Computed values

At the r2SCAN meta-GGA level, Ge₃NiSm in Cmmm shows an intraband plasma frequency Ωp of 4.0 eV, a ⟨v_F²⟩^(1/2) of 0.68 ×10⁶ m/s, a DOS at EF summed over both spin channels of 0.24 per eV per atom, an EPC constant λ of 0.43, an electron-phonon coupling parameter for transport of 0.44 and a phonon energy at 50% of the integrated transport EPC strength λtr of 13 meV.
At the r2SCAN meta-GGA level, PPd₅Zn in P4/mmm shows an intraband plasma frequency Ωp of 4.7 eV, a ⟨v_F²⟩^(1/2) of 0.66 ×10⁶ m/s, an ω_log of 13 meV, an α²F(ω)/ω-weighted RMS phonon energy of 18 meV, an electron-phonon coupling constant λ times mean square phonon energy of 76 meV² and a phonon energy at which the cumulative electron-phonon coupling λ(ω) reaches half its total of 13 meV.
According to r2SCAN meta-GGA, B₄Ti₃ in Immm has an intraband plasma frequency Ωp of 4.1 eV, a ⟨v_F²⟩^(1/2) of 0.46 ×10⁶ m/s, a DOS at EF summed over both spin channels of 0.30 per eV per atom, an EPC constant λ of 0.22, an electron-phonon coupling parameter for transport of 0.25 and a phonon energy at 50% of the integrated transport EPC strength λtr of 39 meV.
According to r2SCAN meta-GGA, BaP₂Pd₂ in P4/mmm has an intraband plasma frequency Ωp of 4.5 eV, a ⟨v_F²⟩^(1/2) of 0.90 ×10⁶ m/s, a DOS at EF summed over both spin channels of 0.20 per eV per atom, an EPC constant λ of 0.33, an electron-phonon coupling parameter for transport of 0.31 and a phonon energy at 50% of the integrated transport EPC strength λtr of 12 meV.
At the r2SCAN meta-GGA level, Ga₂MgSc₂ in P4/mbm shows a plasma frequency along the a axis of 3.1 eV and a ħω_p,c of 4.2 eV.
At the r2SCAN meta-GGA level, TmAl in Pbcm shows an intraband plasma frequency Ωp of 2.5 eV, a ⟨v_F²⟩^(1/2) of 0.29 ×10⁶ m/s, a DOS at EF summed over both spin channels of 0.63 per eV per atom, an EPC constant λ of 0.38, an electron-phonon coupling parameter for transport of 0.40 and a phonon energy at 50% of the integrated transport EPC strength λtr of 12 meV.
At the DFT (PBEsol) level, D03 Fe₃Ga in Fm3̄m shows a majority-spin plasma energy of 3.4 eV, a majority-spin DOS at EF of 0.17 per eV per atom, a majority-spin electron–phonon coupling constant λ of 0.14, a spin-resolved λtr for the majority channel of 0.14, a plasma frequency of the minority-spin carriers of 2.4 eV and a minority-spin density of states at the Fermi level of 0.41 per eV per atom.
At the r2SCAN meta-GGA level, Ge₆Ir₇Lu₄ in Im3̄m shows an intraband plasma frequency Ωp of 2.7 eV, a ⟨v_F²⟩^(1/2) of 0.39 ×10⁶ m/s, a DOS at EF summed over both spin channels of 0.30 per eV per atom, an EPC constant λ of 0.22, an electron-phonon coupling parameter for transport of 0.25 and a phonon energy at 50% of the integrated transport EPC strength λtr of 16 meV.